First-principles data

Calculations on the neutral Zn vacancy (V$_\text{Zn}$) (site 2 of 5) in ordered Cd$_{0.5}$Zn$_{0.5}$S$_{0.8}$Se$_{0.2}$ in No. 8 (40 atoms/cell) with DFT (r2SCAN) yield an average outward movement of the atoms coordinating the defect site of 0.055 angstrom and a displacement d$_{max}$ of the most displaced host atom of 0.149 angstrom.
With DFT (PBEsol), we obtain for a neutral N vacancy in RbAg3CdC6N6 in P312 (34-atom cell) an average outward movement of the atoms coordinating the defect site of -0.234 angstrom and a displacement d$_{max}$ of the most displaced host atom of 1.282 angstrom.